HSE06 + SOC gives Sn2Sb2Te5 [P-3m1] a undoped conductivity over relaxation time (c, 900 K) of 1.3 ×10¹⁸ per Ω m s.
r2SCAN + SOC predicts that the copper molybdenum oxide Cu4Mo5O17 [No. 2] (remark: The undoped crystal's own electrons and holes change the coefficient by 10 μV/K or more up to 10¹⁸ per cm³ at 600 K and up to 10²⁰ at 900 K, and the second set's often at heavier doping and lower temperature too. Those values, of which some even have their sign reversed, hang on the gap, and on giving electrons and holes the same relaxation time. r2SCAN usually makes a gap too narrow. HSE06 gives these bands a gap of 1.65 eV; The holes are so heavy that they may hop rather than move in bands, which the calculation assumes) has a undoped conductivity over relaxation time (second, 900 K) of 0.027 ×10¹⁸ per Ω m s.
HSE06 + SOC predicts that MgTiIrGa intermetallic [No. 216] has a undoped conductivity over relaxation time (900 K) of 0.0026 ×10¹⁸ per Ω m s.
r2SCAN + SOC gives WTe2 [P-6m2] (remark: The undoped crystal's own electrons and holes change the coefficient by 10 μV/K or more up to 10¹⁹ per cm³ at 900 K, and the second set's often at heavier doping and lower temperature too. Those values hang on the gap, and on giving electrons and holes the same relaxation time. r2SCAN usually makes a gap too narrow) a undoped conductivity over relaxation time (c, 600 K) of 0.00062 ×10¹⁸ per Ω m s.